Simulation summary

ordered CdS0.6Se0.4 (C2), neutral Se-on-S antisite defect (SeS) (site 2 of 2), 30-atom cell, from the pure elements; r²SCAN; E_form: 0.14 eV
Ca2Mg5Y (100) (I4/mmm), 8.0 Å film; PET-OMAD-S (machine-learned potential); surface energy γ: 0.64 J m⁻²
Ta2W3Mo4 (11-20) (P-3m1), 6.7 Å film; HSE (remark: doubtful: it includes the strain energy of another functional's geometry); surface energy γ: 3.54 J m⁻²
NaBe2Zn2P3 (C2/m); HSE (remark: doubtful: it includes the strain energy of another functional's geometry); mixing energy relative to NaBe4P3 and NaZn4P3 in the R-3m structure: 87.56 meV per atom
chalcopyrite CuGaTe2 (I-42d), Ga-site Bi (BiGa), 1 in 8; HSE; ΔE_sub: 1.67 eV
La7Ir3 (P63mc), neutral interstitial Ir (Ir_i), 40-atom cell; r²SCAN; maximum displacement of a host atom from its unrelaxed position: 0.118 angstrom
Cu8Sb, (110)-oriented film, about 11 Å thick; LDA; electronic density of states near the Fermi level (within about 0.2 eV): 0.291 states/eV per atom
MnCu3Al4 (P4/mmm), neutral Cu vacancy (VCu) (next to 8 Al, 5 Cu and 1 Mn), 32-atom cell; r²SCAN; electronic density of states near the Fermi level (within about 0.4 eV): 0.268 states/eV per atom; near-E_F spin polarization: -11.67 %; net spin magnetisation per cell: 11.71 μ_B; maximum site-projected spin moment: 3.165 μ_B
ordered Rb0.8K0.2F (Immm), neutral interstitial K (K_i), 30-atom cell; r²SCAN; maximum displacement of a host atom from its unrelaxed position: 1.399 angstrom
Mg2TiCuZn2CdSi2 (Amm2); r²SCAN; calculated E_g: 0.00 eV
MgTiN2 (11-20) (R-3m), 4.5 Å film; HISS (remark: doubtful: it includes the strain energy of another functional's geometry); surface energy γ: 3.28 J m⁻²
PtPd8Sn2 (001) (Immm), 11.8 Å film; HISS; electronic density of states near the Fermi level (within about 0.2 eV): 0.283 states/eV per atom